First-principles data

crystal	space group	case	method	remark	result
Ba2Al3	P-1	neutral Al vacancy (site 2 of 2), 30-atom cell	HSE	-	density of states N(E) averaged over approximately E_F ± 0.4 eV 0.486 states/eV per atom
Ga₇AuLa₂	P-4m2	point defect Ag_Au, substitution level 1/4	OFR2	doubtful: it includes the strain energy of another functional's geometry	substitution energy 0.62 eV
Ge3Se2S	Amm2	-	rev-vdW-DF2	-	density of states N(E) averaged over approximately E_F ± 0.4 eV 0.106 states/eV per atom; ΔH_mix relative to GeS (Amm2) and GeSe (Amm2) 6.296 meV per atom
GaIn₆P₄As₃	Cm	point defect S_As (next to 4 In), substitution level 1/9	r²SCAN	-	substitution energy 0.12 eV
Rh3Ni7	C2/m	-	GGA-PBEsol	-	net magnetic moment μ 0.64 μ_B/atom
Ni₄Pt₅Co₄	I4/m	(101) face, 10.2 Å thick film	GGA-PBEsol	-	electron work function 5.00 eV
TlCdSb	Pnma	(010) surface, 9.9 Å film	r²SCAN	-	E_vac − E_CBM 3.64 eV
ordered In₀.₄Ga₀.₆As₀.₈Sb₀.₂	I-4m2	-	r²SCAN	-	unit-cell edge length a 4.190 Å; lattice parameter c 29.79 Å; mass density 5.462 g/cm^3; mean NN distance 2.547 Å; shortest interatomic distance 2.492 Å
In₂PtRhBa	P4/nmm	(100) face, 9.3 Å thick film	HISS+SOC	-	calculated E_g 0.00 eV
Zn₂PtCo	P4/mmm	point defect Va_Co⁰, supercell size: 32 atoms	GGA-PBEsol	-	density of states N(E) averaged over approximately E_F ± 0.4 eV 0.740 states/eV per atom; near-E_F spin polarization -56.38 %; M_tot per cell 5.71 μ_B; maximum local spin moment 1.300 μ_B
Nb2AlC MAX phase	P63/mmc	-	HSE	-	density of states N(E) averaged over approximately E_F ± 0.4 eV 0.285 states/eV per atom
GaBa₂AsO	P-1	point defect Va_As⁰, 30-atom host supercell, chemical potentials taken from the elemental phases	SCAN	doubtful: it includes the strain energy of another functional's geometry	defect formation enthalpy ΔH_f 3.12 eV
La₄PoTe₃	Pm-3m	point defect Va_La⁰ (next to 6 Te), supercell size: 32 atoms	GGA-PBEsol	-	density of states N(E) averaged over approximately E_F ± 0.4 eV 0.641 states/eV per atom
Al₃MnSc₃Si₂	P31m	point defect Ge_Si, substitution level 1/6	LDA	not the ground state; doubtful: it includes the strain energy of another functional's geometry	substitution energy -0.12 eV
Si₅C₃	P3m1	point defect Va_Si⁰ (site 3 of 5), supercell size: 32 atoms	r²SCAN	-	maximum atomic displacement in the host lattice 0.406 Å
A15 AuTa₃	-	point defect Sb_Au, substitution level 1/16	r²SCAN	-	unit-cell edge length a 5.214 Å; average bond length at the dopant site (12 nearest neighbors) 2.889 Å; relative change in mean atomic volume 0.263 %
Pt7Au2	P-31m	(0001) surface, 13.7 Å film	HSE	-	density of states N(E) averaged over approximately E_F ± 0.2 eV 0.771 states/eV per atom
AlLiO₂	I4₁/amd	-	GGA-PBEsol	-	calculated largest gap near E_F 5.979 eV; calculated electronic gap between occupied and empty levels 5.979 eV
L10 IrV	P4/mmm	point defect Zn_V, substitution level 1/16	PET-OMAD-S (machine-learned potential)	-	substitution energy 0.67 eV
ScGa₂YN₄	Pmm2	-	HSE	-	volume per atom 13.7 Å3/atom
ordered Ge₀.₀₆₂₅Si₀.₉₃₇₅	Amm2	point defect Va_Si⁰ (site 3 of 11), supercell size: 32 atoms	r²SCAN	-	average nearest-neighbor outward relaxation at the defect site -0.028 Å; maximum atomic displacement in the host lattice 0.075 Å
Au₂Al₁₀Mn	C2/m	dopants far apart	r²SCAN	doubtful: the cells may be in different spin or electronic states, so their differences needn't come from the stated change	pairwise interaction energy ΔE_int (positive = repulsive) -0.305 eV
WSrO₄	C2/c	point defect Co_W, substitution level 1/4	GGA-PBEsol	doubtful	substitution energy 8.29 eV
SnSi6	C2/m	neutral H interstitial, 42-atom cell	GGA-PBEsol	-	calculated electronic gap between occupied and empty levels 0.000 eV